Simulation summary

gallium mononitride [P63mc, #186], B4 structure, compression ∥ [2-1-10], uniaxial stress state / r2SCAN meta-GGA (remark: past the first instability in r2SCAN) / lowest vibrational frequency of a small supercell strained 16% in compression (rigid translations removed, imaginary shown as negative): 2.52 THz / lowest vibrational frequency of a small supercell strained 26% in compression (rigid translations removed, imaginary shown as negative): -5.42 THz
moly disilicide [I4/mmm, #139], C11b-type, uniaxial deformation normal to the (100) plane, zero transverse strain / r2SCAN meta-GGA (remark: past the first instability in r2SCAN) / lowest vibrational frequency of a small supercell strained 18% in tension (rigid translations removed, imaginary shown as negative): -2.01 THz
scandium trialuminide [Pm-3m, #221], L1_2 phase, under uniaxial tensile stress along [100] / r2SCAN meta-GGA / lowest vibrational frequency of a small supercell strained 10% in tension (rigid translations removed, imaginary shown as negative): 2.86 THz / lowest vibrational frequency of a small supercell strained 12.5% in tension (rigid translations removed, imaginary shown as negative): 1.27 THz
Au [Fm-3m], in shear on (110) along [001], other stresses relaxed / r2SCAN meta-GGA (remark: past the first instability in r2SCAN) / lowest phonon frequency on a small supercell's q-grid at shear strain γ = 10.5% (zone-center acoustic modes omitted, negative for an unstable mode): 0.82 THz / lowest phonon frequency on a small supercell's q-grid at shear strain γ = 12.2% (zone-center acoustic modes omitted, negative for an unstable mode): 0.69 THz
trisilicon tetranitride [P63/m, #176], beta-Si3N4 structure type, [0001] compression test, cell otherwise relaxed / r2SCAN meta-GGA (remark: past the first instability in r2SCAN) / lowest vibrational frequency of a small supercell strained 12% in compression (rigid translations removed, imaginary shown as negative): 6.03 THz / lowest vibrational frequency of a small supercell strained 14% in compression (rigid translations removed, imaginary shown as negative): 5.81 THz / lowest vibrational frequency of a small supercell strained 16% in compression (rigid translations removed, imaginary shown as negative): 5.56 THz / lowest vibrational frequency of a small supercell strained 25% in compression (rigid translations removed, imaginary shown as negative): -14.87 THz
WSi2 [I4/mmm], C11b structure, under a constant hydrostatic pressure of 4 GPa, in tension along [100], other stresses relaxed, stress and strain counted from the hydrostatic state / r2SCAN meta-GGA (remark: past the first instability in r2SCAN) / lowest vibrational frequency of a small supercell strained 15% in tension (rigid translations removed, imaginary shown as negative): -1.92 THz
tantalum(III) nitride [P-6m2, #187], WC-type structure, in hydrostatic tension / r2SCAN meta-GGA / lowest phonon frequency at 8% mean linear strain (small-supercell wavevectors, translational modes excluded, negative if imaginary): 2.05 THz / lowest phonon frequency at 10% mean linear strain (small-supercell wavevectors, translational modes excluded, negative if imaginary): 0.94 THz
titanium disilicide [Fddd, #70], C54 structure, axes b < a < c, in compression along [010], other stresses relaxed / r2SCAN meta-GGA (remark: past the first instability in r2SCAN) / lowest vibrational frequency of a small supercell strained 14% in compression (rigid translations removed, imaginary shown as negative): -2.49 THz